monoclinic HfO2, vacancy–Sn defect pair (V_O–Sn_Hf), charge -1, spin 1/2, on the O site with 3 Hf at a mean 2.08 Å, about C1 symmetry, nucleus: O with 2 Hf at 2.00 to 2.09 Å and 1 Sn at 2.12 Å, 2.12 Å from the atom with the most spin by r²SCAN on HSE06 geometries (remark: in a test radical the isotropic part was over 25% off the all-electron value) -> a_iso(¹⁷O) -36.6 MHz, electron–nuclear dipolar coupling constant T for ¹⁷O (A∥ = A_iso + 2T) -5.11 MHz